Task: estimate the HSE06 result for Ru on Al's site in InAl7N8 [Cm] (an ordered alloy, on the 4b site with 4 N neighbours at a mean 1.90 Å).
Answer: shortest Ru–N separation, defect charge +2 1.87 angstrom, off-centre displacement of the Ru atom at charge +2 0.10 angstrom, shortest Ru–N separation, defect charge +1 1.94 angstrom, off-centre displacement of the Ru atom at charge +1 0.13 angstrom, shortest Ru–N separation, defect charge 0 2.02 angstrom and off-centre displacement of the Ru atom at charge 0 0.13 angstrom

Task: estimate the HSE06 result for Ru on Al's site in YAl3N4 [Cm] (an ordered alloy, on the 2a site with 4 N neighbours at a mean 1.95 Å).
Answer: shortest Ru–N separation, defect charge 0 1.95 angstrom, off-centre displacement of the Ru atom at charge 0 0.13 angstrom, shortest Ru–N separation, defect charge -1 2.05 angstrom, off-centre displacement of the Ru atom at charge -1 0.26 angstrom, shortest Ru–N separation, defect charge -2 2.20 angstrom and off-centre displacement of the Ru atom at charge -2 0.13 angstrom

Q: What does HSE06 give for a Ru-for-B substitution (Ru<sub>B</sub>) in h-boron nitride?
A: The shortest Ru–N separation, defect charge +1 is 1.85 angstrom, the off-centre displacement of the Ru atom at charge +1 is 1.16 angstrom, the shortest Ru–N separation, defect charge 0 is 1.90 angstrom, the off-centre displacement of the Ru atom at charge 0 is 1.22 angstrom, the shortest Ru–N separation, defect charge -1 is 1.97 angstrom and the off-centre displacement of the Ru atom at charge -1 is 1.34 angstrom.

Task: estimate the DD-RSH-CAM result for a Ru-for-Si substitution (Ru<sub>Si</sub>) in disilicon dinitride oxide [Cmc2<sub>1</sub>].
Answer: shortest Ru–N separation, defect charge -4 2.07 angstrom and off-centre displacement of the Ru atom at charge -4 0.69 angstrom